Calculated properties

Q: What does HSE give for HfRuRhGa intermetallic (F-43m) (remark: without LO-TO splitting)?
A: The highest Γ-point phonon frequency is 222 1/cm.